Simulation summary

formula, space group, case, functional, remark, result
W2C, P-31m, Cr migration by the interstitial mechanism, PBEsol on r2SCAN geometries, -, magnetic moment of Cr (at the transition state) 0 μB
polar Pca2₁ HfO2 containing Y on 6.25% of cation sites together with compensating O-site vacancies on 1.56% of O sites, -, "clamped to the polar phase's (111) plane at -3% biaxial strain, in its own lowest orientation, one quasi-random Hf30Y2O63 cell", r2SCAN+rVV10, not checked against measurements, energy relative to the polar Pca21 film -2.2 meV per formula unit